Simulation summary

crystal & space group & case & method & WF [eV] \\
\hline
K-Pt-Ga compound KPtGa₆ & P4/nbm, tetragonal & (001) face & r2SCAN & 1.72 \\
Pt3AgSn4 & Cmce & (130) surface & r2SCAN & 4.54 \\
WIrPt2 & I-4m2 & (114) surface & r2SCAN & 5.03 \\
samarium platinum germanide Sm₂Pt₃Ge₅ & Ibam, orthorhombic & (010) face & r2SCAN & 4.27 \\
Mn-Pd compound MnPd₂ & Pnma, orthorhombic & (210) face & r2SCAN & 4.66 \\
MoPt2-type WPt₂ (013) surface & - & - & PBEsol & 5.34 \\
molybdenum zinc nitride Mo₂ZnN & P6₃/mmc, hexagonal & (101̄2) face & PBEsol & 4.59 \\
CaAl3 & R-3m & (11-26) surface & r2SCAN & 3.58 \\